DFT results

According to PET-OMat-S+D3(BJ) (machine-learned potential), trigonal tellurium (under uniaxial strain of -1.5% in the [1-100] direction) has a total energy per atom referenced to zero strain of 0.159 meV/atom and a uniaxial stress σ (positive in tension) of -0.093 GPa.
According to MACE-MPA-0 (machine-learned potential), Ba2HfTiSe6 (P-3m1) (+3% uniaxial strain along [0001], other dimensions held) has a total energy per atom referenced to zero strain of 6.015 meV/atom and a uniaxial stress σ (positive in tension) of 2.290 GPa.